Calculated properties

cubic TiN(100) covered by tetragonal Ti₄O₅(001)
functional: r2SCAN+rVV10
ideal work of separation: 3.17 J/m²
shortest distance across the interface: 2.03 Å
contact potential difference: -0.742 eV

tetragonal TaMoN(001)/tetragonal MgGeP₂(110) interface
functional: r2SCAN+rVV10 with HSE06 band edges
remark: this method failed a lab check: a barrier's change between two metals on one substrate
n-type barrier height: 1.48 eV
p-type barrier height: 0.610 eV

bilayer with MoSSe on top of GeS
functional: r2SCAN+rVV10 with HSE06 band edges
remark: this method failed a lab check: barrier for holes
valence band offset of GeS with respect to MoSSe: 0.0760 eV

bilayer with Mo₀.₇₅W₀.₂₅Te₂ on top of MoS₂
functional: r2SCAN+rVV10 with HSE06 band edges
conduction band offset of Mo₀.₇₅W₀.₂₅Te₂ with respect to MoS₂: 0.436 eV

hexagonal MoS₂(0001) covered by monoclinic Te₂O₅(001)
functional: r2SCAN+rVV10
ideal work of separation: 0.226 J/m²
shortest distance across the interface: 2.99 Å
interfacial dipole: 0.0180 eV

cubic V₃Ge(110) covered by cubic Al(111), fit 4
functional: r2SCAN+rVV10
ideal work of separation: 4.32 J/m²
shortest distance across the interface: 2.54 Å
contact potential difference: 0.278 eV

tetragonal Ba₂ZrS₄(001) covered by orthorhombic Ag₂SiO₃(001)
functional: r2SCAN+rVV10
ideal work of separation: 1.37 J/m²
shortest distance across the interface: 2.31 Å
interfacial dipole: 0.929 eV

tetragonal In(101)/rhombohedral MgTiO₃(0001) interface
functional: r2SCAN+rVV10 with HSE06 band edges
remark: this method failed a lab check: a barrier's change between two metals on one substrate
n-type barrier height: 1.71 eV
p-type barrier height: 3.55 eV

P63/mmc Ti(0001) on Pm-3m AuZn(110), fit 4
functional: r2SCAN+rVV10
ideal work of separation: 3.88 J/m²
shortest distance across the interface: 2.69 Å
contact potential difference: -0.291 eV

Fm-3m Pb(100) on Fm-3m Au(111)
functional: r2SCAN+rVV10
ideal work of separation: 1.67 J/m²
shortest distance across the interface: 2.87 Å
contact potential difference: -1.44 eV

Ti₂Si (space group I4/mcm, No. 140)
functional: r2SCAN
atomic volume: 15.4 A^3/atom

cubic NiSi₂(111) covered by cubic Au(111)
functional: r2SCAN+rVV10
ideal work of separation: 2.25 J/m²
shortest distance across the interface: 2.40 Å
contact potential difference: 0.660 eV

cubic AlSb(100) covered by cubic Ti₂C(100)
functional: r2SCAN+rVV10
shortest distance across the interface: 2.00 Å
interfacial dipole: -1.10 eV

junction between Si and SiGe (31.25% Ge) on Si₀.₆₈₇₅Ge₀.₃₁₂₅(110)
functional: HSE06 + spin-orbit coupling
conduction band offset of Si₀.₆₈₇₅Ge₀.₃₁₂₅ with respect to Si: 0.172 eV
valence band offset of Si with respect to Si₀.₆₈₇₅Ge₀.₃₁₂₅: -0.184 eV
calculated band gap Eg of Si: 1.03 eV
calculated band gap Eg of Si₀.₆₈₇₅Ge₀.₃₁₂₅: 1.02 eV

In/Cd₂SeTe(110) Schottky junction
functional: r2SCAN with HSE06 band edges
remark: this method failed a lab check: a barrier's change between two contacts on one III–V crystal; this method failed a lab check: a barrier's change between two nitrides or other such compounds on Si or Ge
n-type barrier height: -0.104 eV
p-type barrier height: 1.20 eV

bilayer with Bi₂Te₂S on top of GaSe
functional: r2SCAN+rVV10
E_bind: 12.9 meV/Å²
interface spacing: 3.61 Å
interfacial dipole: 0.0450 eV

monoclinic ScTaO₄(110) covered by tetragonal NbGa₃(112), fit 3
functional: r2SCAN+rVV10
shortest distance across the interface: 2.03 Å
interfacial dipole: 0.169 eV

ScPO₄(100)/Pt(001) interface
functional: r2SCAN+rVV10
equilibrium interface separation deq: 2.01 Å

cubic GaN(110)/tetragonal Ba₂PbO₄(110) heterointerface, fit 2
functional: r2SCAN+rVV10 with HSE06 band edges
valence band offset of GaN with respect to Ba₂PbO₄: 1.35 eV
conduction band offset of GaN with respect to Ba₂PbO₄: 1.94 eV

La6In2C (space group Fm-3m)
functional: r2SCAN
weight gain in the first step of aluminum uptake: 1.7 %

Pbcn Rh2S3(001) on Pm-3m BaSnO3(110)
functional: r2SCAN+rVV10 with HSE06 band edges
valence band offset of Rh₂S₃ with respect to BaSnO₃: 1.93 eV
conduction band offset of Rh₂S₃ with respect to BaSnO₃: 0.495 eV

hexagonal AgAlO₂(10-10)/cubic BaSnO₃(110) heterointerface
functional: r2SCAN+rVV10 with HSE06 band edges
valence band offset of AgAlO₂ with respect to BaSnO₃: 1.91 eV
conduction band offset of AgAlO₂ with respect to BaSnO₃: 2.21 eV

monoclinic As₂Te₃(100)/tetragonal ThOSe(001) heterointerface
functional: r2SCAN+rVV10 with HSE06 band edges
valence band offset of As₂Te₃ with respect to ThOSe: 0.953 eV
conduction band offset of As₂Te₃ with respect to ThOSe: 0.307 eV

orthorhombic BaCu₂S₂(001) covered by cubic NbRh₃(100)
functional: r2SCAN+rVV10
remark: this method failed a lab check: work of separation
ideal work of separation: 2.92 J/m²